We ran r2SCAN+rVV10 on K2PtTe (P63/mmc, No. 194) and found that its theoretical density is 5.90 g cm⁻³, its E_hull (compound itself excluded from the hull) is 345 meV/atom, its cohesive energy is 3.18 eV/atom and its N(E_F) is 0.04 per eV per atom. When Ba2BiO6Pb (R-3, No. 148) is calculated with r2SCAN+rVV10, the theoretical density is 8.16 g cm⁻³, the E_hull (compound itself excluded from the hull) is 2 meV/atom, the cohesive energy is 4.76 eV/atom and the N(E_F) is 0.09 per eV per atom. When La6OsTe2 (P-62m, No. 189) is calculated with r2SCAN+rVV10, the theoretical density is 7.75 g cm⁻³, the E_hull (compound itself excluded from the hull) is 25 meV/atom, the cohesive energy is 5.17 eV/atom and the N(E_F) is 0.72 per eV per atom. When ordered GeSe0.5S0.5 (R3m, No. 160) is calculated with r2SCAN+rVV10, the theoretical density is 4.72 g cm⁻³, the E_hull (compound itself excluded from the hull) is 21 meV/atom and the cohesive energy is 3.72 eV/atom. When GeIn2Se4 (P63mc, No. 186) is calculated with r2SCAN+rVV10, the theoretical density is 5.96 g cm⁻³, the E_hull (compound itself excluded from the hull) is 46 meV/atom and the cohesive energy is 3.40 eV/atom. When Br2NiO6 (P21/c, No. 14) is calculated with r2SCAN+U, the theoretical density is 4.16 g cm⁻³ and the E_hull (compound itself excluded from the hull) is 78 meV/atom. We ran DFT (r2SCAN) on As2MgSe4 (C2/m, No. 12) and found that its theoretical density is 4.46 g cm⁻³, its E_hull (compound itself excluded from the hull) is 26 meV/atom and its cohesive energy is 3.00 eV/atom. When Be2Ni3O8 (R-3m, No. 166) is calculated with r2SCAN+U+rVV10, the theoretical density is 5.00 g cm⁻³ and the E_hull (compound itself excluded from the hull) is 240 meV/atom. When La2NiP2 (P63/mmc, No. 194) is calculated with DFT (r2SCAN), the theoretical density is 5.89 g cm⁻³, the E_hull (compound itself excluded from the hull) is 30 meV/atom, the cohesive energy is 5.32 eV/atom and the N(E_F) is 0.27 per eV per atom. We ran DFT (r2SCAN) on AuCaO6PtRh (P2/m, No. 10) and found that its theoretical density is 8.79 g cm⁻³, its E_hull (compound itself excluded from the hull) is 38 meV/atom and its cohesive energy is 4.57 eV/atom. When CrO6SbSi (P-31c, No. 163) is calculated with r2SCAN+U, the theoretical density is 5.81 g cm⁻³. Measurements on Lu2O3 (Ia-3) find a density of 9.42 g/cm³ (cubic, 293 K). When cubic Lu2O3 is calculated with DFT (r2SCAN), the theoretical density is 9.41 g cm⁻³, the E_hull (compound itself excluded from the hull) is -599 meV/atom and the cohesive energy is 7.24 eV/atom. When InNaTe2 (I-42d, No. 122) is calculated with r2SCAN+rVV10, the theoretical density is 4.39 g cm⁻³, the E_hull (compound itself excluded from the hull) is 23 meV/atom and the cohesive energy is 2.90 eV/atom. When In4Se3Te2 (P-3m1, No. 164) is calculated with rev-vdW-DF2, the theoretical density is 6.34 g cm⁻³, the E_hull (compound itself excluded from the hull) is 24 meV/atom and the N(E_F) is 0.28 per eV per atom. When CoNi (R-3m, No. 166) is calculated with DFT (r2SCAN), the theoretical density is 9.23 g cm⁻³, the E_hull (compound itself excluded from the hull) is 40 meV/atom, the cohesive energy is 4.65 eV/atom and the N(E_F) is 1.00 per eV per atom. We ran r2SCAN+U on NiWO(PO4)2 (Pnma) and found that its theoretical density is 4.32 g cm⁻³ and its E_hull (compound itself excluded from the hull) is 59 meV/atom.